Simulation summary

Within r²SCAN, Nb2Ni9Al in P4/mmm, tetragonal is found to have a real dielectric function ε1(633 nm) of 3.1 and an Im(ε) at 633 nm of 39.
Within r²SCAN, Sr2Au5Al in I4mm, tetragonal is found to have a real dielectric function ε1(633 nm) of -4.5 and an Im(ε) at 633 nm of 21.